α-Al2O3, point defect Fe_{i}, charge +1, spin 3/2, about Ci symmetry, nucleus: Al with 6 O at 1.83 to 2.03 Å, 2.82 Å from the atom with the most spin, mean of 2 alike by HSE06 (remark: the isotropic part lacks core polarization) → isotropic hyperfine parameter a for ²⁷Al 0.24 MHz, ²⁷Al anisotropic hyperfine constant b (A∥ = a + 2b) 0.82 MHz